Calculated properties

crystal, space group, case, theory, remark, result
ordered Ge0.2Si0.8C, Cm, at 12 GPa, PBE+D3(BJ), doubtful, electron effective mass 0.30 mₑ
ordered Sc0.25In0.75N, Pm-3m, -, DFT (LDA), -, polycrystalline shear modulus in the Voigt-Reuss-Hill approximation 118.7 GPa; isotropic Young's modulus in the Voigt–Reuss–Hill (VRH) scheme 296.5 GPa; elastic stiffness constant C11 324.9 GPa; elastic stiffness constant C12 133.1 GPa; elastic stiffness constant C44 136.9 GPa